| Formula | Space group | Case | Functional | Hole effective mass (harmonic mean over directions) [mₑ] |
|---|---|---|---|---|
| Sn₂Ir₂SeS | Pc | +2.4% biaxial strain in the (010) plane | r²SCAN+rVV10+SOC | 0.254 |